Sc4As3Se in Pm-3m was studied in LDA, where its average volume per atom equals 19.2 Å^3/atom. W2PtPd3 in Pmm2 was studied in PET-MAD-S 1.6 (machine-learned potential), where its average volume per atom equals 15.0 Å^3/atom. ScIrGa2 in Cmcm was studied in PET-MAD-S 1.6 (machine-learned potential), where its average volume per atom equals 16.7 Å^3/atom. PdAu2Al6 in Immm was studied in r2SCAN, where its average volume per atom equals 17.8 Å^3/atom.